DFT results

an As vacancy with added F near the interface of Al2O3 on As-terminated GaAs(001), 0.7 Å into the GaAs from interface 1, the upper As-terminated (001) face of GaAs against Al2O3; hybrid DFT (HSE06) (remark: one site in one model; shallow levels aren't counted; its depth differs with its charge); stable charge across the gap of GaAs: 0.00 e